First-principles data

Compound & Space group & Case & Functional & Remark & ΔE$_{f}$ [eV atom⁻¹] \\
\hline
NbFe$_{3}$ & Pm$\bar{3}$m & - & RPA@PBEsol & doubtful: it includes the strain energy of another functional's geometry & 0.14 \\
PtSSe & R3m & R3m order with 12% unlike pairs & PET-OMat-S (machine-learned potential) & doubtful: it includes the strain energy of another functional's geometry & -0.36 \\
CuAgSi$_{4}$P$_{6}$ & Cm & - & DFT-r2SCAN & doubtful: it includes the strain energy of another functional's geometry & -0.20 \\
Ti$_{2}$Ir$_{3}$Ni$_{2}$Al$_{3}$ & P4mm & - & DFT-PBEsol & - & -0.79 \\